DFT results

| compound | symmetry | case | functional | remark | (0/−1) charge transition level above the VBM [eV] | (0/−1) charge transition level below the CBM [eV] |
|---|---|---|---|---|---|---|
| ordered In0.125Al0.875N | #8 | Be_In, alloy with an ordered atomic arrangement | DFT-HSE06 | the host's gap may be too narrow; not checked against measurements | 1.03 | 3.52 |